Calculated properties

1. orthorhombic ErRh₄B₄ (erbium rhodium boride) [No. 68]: r²SCAN (remark: 4f levels left out) calculated E_gap 0.0 eV [lab value: band gap 0 eV (orthorhombic LuRh4B4 type, a metal, no gap)]
2. zinc-blende manganese mononitride, (110) surface plane: r²SCAN WF 4.1 eV
3. hexagonal HfPd₂Pt₆ [No. 193]: r²SCAN calculated E_gap 0.0 eV
4. tetragonal Ac₂ZnO₄ [No. 138]: HSE06 calculated Eg (direct) 2.83 eV, bandgap calculated with spin–orbit coupling (SOC) 2.86 eV